La2ScGa9 [P-3m1] / PET-OMAD-S (machine-learned potential) / C44: 45.06 GPa
Ga3P2As [Imm2], +2.4% uniaxial strain along [001] / PET-OMAD-S+D3(BJ) (machine-learned potential) / elastic strain energy: 2.877 meV atom⁻¹ / uniaxial stress σ (positive in tension): 1.977 GPa
K8GaNbO8 [C2/m] / SevenNet-l3i5 (machine-learned potential) / bulk modulus B0: 23 GPa
Li2NbAsO6 [R-3] / GGA-PBE / reciprocal of the direction-averaged inverse hole effective mass: 2.190 mₑ / Hill-averaged shear modulus GH: 117.1 GPa / E_VRH: 281.2 GPa / C11: 305.2 GPa / C12: 57.75 GPa
ScTaO4 [P-4m2] / r²SCAN / formation energy: -3.36 eV/atom
MgAl2ZrO6 [R32] / SevenNet-0+D3(BJ) (machine-learned potential) / volume: 9.5 A^3/atom
BeLa2Sb2S [P-6m2] / GGA-PBE (remark: doubtful: the gap is so narrow that the bands may be inverted) / reciprocal of the direction-averaged inverse hole effective mass: 0.493 mₑ
LaLuO3 [P3m1] / GGA-PBE / lowest ω_opt(Γ) (< 0 if imaginary): 95.53 cm⁻¹